1. SO2Cl2 in #43, at p = 4 GPa: HSE06+D3 calculated smallest direct gap 5.927 eV
2. Li2HfF6 in #162, at p = 3 GPa: HSE06 calculated smallest direct gap 10.11 eV
3. CaSnCl4 in #12, (100) in-plane biaxial strain of +3.6%: MS1 calculated smallest direct gap 3.297 eV
4. Na2AlGaSSe3 in P1: PBEsol calculated smallest direct gap 2.326 eV